Calculated properties

compound & symmetry & method & remark & maximum zone-center phonon frequency (no LO-TO splitting) [cm^-1] \\
\hline
Mg4HfN4 & P-43m & PET-OMAD-S (machine-learned potential) & without LO-TO splitting & 675 \\